DFT results

Within r2SCAN+rVV10, hexagonal AcI3 (space group P63/m) is found to have a ⟨q_Bader⟩(Ac) of 2.05 e and a ⟨q_Bader⟩(I) of -0.68 e.
Within r2SCAN+rVV10 shifted to the HSE06 gap, rhombohedral PmSI (space group R-3m) is found to have an ordinary index n_o at 589 nm (E ⊥ c) of 2.38 and a refractive index for 589 nm light polarised parallel to the c-axis of 2.31.
KCeCl5 (space group C2/c) was studied in r2SCAN+rVV10, where its elastic modulus c44 equals 7.0 GPa, its elastic modulus c55 equals 12.0 GPa, its elastic modulus c66 equals 3.7 GPa, its elastic modulus c15 equals 0.4 GPa, its elastic modulus c25 equals -4.6 GPa and its elastic modulus c35 equals -9.8 GPa.
Within r²SCAN, cubic MnCuZn2 (space group Fm-3m) is found to have a magnetic moment at the Mn site of 3.77 Bohr magnetons and a magnetic moment at the Zn site of -0.03 Bohr magnetons.